First-principles data

1. Cs2PdF6 (cesium palladium fluoride) (No. 225), cell parameters taken from Rb2PdF6: SevenNet-0+D3(BJ) (machine-learned potential) lowest zone-center optical phonon frequency (negative if imaginary) 70.67 cm^-1
2. In6MoO12 (indium molybdenum oxide) (No. 148): HSEsol computed band gap 3.64 eV
3. Zn2SnGeO6 (No. 146): LDA me* 0.21 mₑ
4. intermetallic HfPd5 (No. 216): LDA computed band gap 0.00 eV